With BEEF-vdW, we obtain for TeAsCl (P3m1) a heat of formation of -0.4 eV per atom.

With DFT (r2SCAN), we obtain for Pt<sub>2</sub>CuAl (P4/mmm) a ρ<sub>ab</sub> (phonon-limited, 300 K) of 12.35 μΩ cm, a 300 K lattice-scattering resistivity along c of 8.999 μΩ cm, an electron-phonon coupling strength λ of 0.171 and an electron mean free path at 300 K of 19.59 nm.

With hybrid DFT (HSE06), we obtain for Mn<sub>2</sub>IrSn (F-43m) (remark: not the ground state) a B<sub>0</sub> of 146 GPa.

With DFT-PBEsol, we obtain for PbMg<sub>4</sub>Se<sub>5</sub> (Imm2) (fixed PbCd<sub>4</sub>Se<sub>5</sub> cell) (remark: without LO-TO splitting) a highest phonon wavenumber at q = 0 (without LO–TO splitting) of 282 1/cm.

Calculations on monoclinic BaHfSiO5 (C2/c) with SevenNet-0+D3(BJ) (machine-learned potential) yield a heat of formation of -3.3 eV per atom.

With DFT-PBEsol, we obtain for beta-Bi<sub>2</sub>Ti<sub>4</sub>O<sub>11</sub> a lowest zone-center optical phonon frequency (negative if imaginary) of -25.65 1/cm.

Calculations on MnSiO<sub>3</sub> (R-3) ((0001) plane strained biaxially by +1.6%) with hybrid DFT (HSE06) yield a theoretical smallest direct gap of 5.295 eV, a maximum spin magnetic moment on a single atom of 4.343 Bohr magnetons, a strain-induced change in total energy of 7.394 meV per atom and a mean in-plane stress σ<sub>∥</sub> (positive = tensile) of 7.711 GPa.

Calculations on Hf<sub>2</sub>NiAl<sub>3</sub> (R-3m) with rMS-RPBEl yield a density of states within about 0.2 eV of the Fermi energy of 0.851 states/eV per atom.

Calculations on V<sub>2</sub>NiSi<sub>2</sub> (Immm) with DFT (LDA) yield a volume of 12 Å³/atom.

Calculations on Sc<sub>2</sub>OS (R-3m) with DFT (LDA) yield a heat of formation of -2.7 eV per atom.

With DFT (LDA), we obtain for ordered Hg<sub>0.5</sub>Zn<sub>0.5</sub>S (Pna2<sub>1</sub>) a harmonic average of the effective mass of holes over crystal directions of 0.186 m_0.

Calculations on ReFe<sub>2</sub>In (Fm-3m) (fixed MnFe<sub>2</sub>In cell) with WC yield a theoretical electronic band gap of 0.0 eV.

Calculations on Pt2Pd2Zn (Immm) with rev-vdW-DF2 yield a density of states within about 0.2 eV of the Fermi energy of 1.050 states/eV per atom.

Calculations on LiAuH<sub>2</sub> (R-3m) (-3% uniaxial deformation along [11-20], cell otherwise fixed) with vdW-DF2 yield a lowest zone-center optical phonon frequency (negative if imaginary) of 155.6 1/cm.

With MACE-MPA-0 (machine-learned potential), we obtain for ordered PbSe<sub>0.6</sub>Te<sub>0.4</sub> (Immm) (under an applied pressure of 4 GPa) a volume of 30 Å³/atom.

Calculations on CuAl<sub>2</sub>Si (P6<sub>3</sub>/mmc) with SevenNet-l3i5 (machine-learned potential) (remark: doubtful: it relaxed to a cell whose proportions differ from the given one's by over 8%) yield a G<sub>VRH</sub> of 7.49 GPa, a Hill-averaged Young's modulus of 21.66 GPa, a C<sub>11</sub> of 136.5 GPa, a C<sub>12</sub> of 124.0 GPa, a C<sub>13</sub> of 68.43 GPa and a C<sub>33</sub> of 48.83 GPa.